formula, symmetry, case, method, remark, result
CdHg2SeTe2, "C2, monoclinic", "In_Cd defect, 1 out of 4", DFT (PBEsol), -, calculated occupied-unoccupied gap 0.000 eV
In6TeS2Se3, "P3m1, trigonal", "P_S defect (site 1 of 2), 25% P substitution", DD-RSH-CAM, doubtful, calculated occupied-unoccupied gap 0.000 eV; total magnetization of the cell 0.125 μ_B; max. atomic spin moment m_s 0.095 μ_B